Calculated properties

r2SCAN+rVV10 run on Nb(110)/WSi2(110) interface (remark: this method failed its lab check) finished: work of interfacial separation per unit area = 4.80 J m-2, Wad (capped at 2γ_metal) = 4.80 J m-2, equilibrium wetting angle θeq = 20 degrees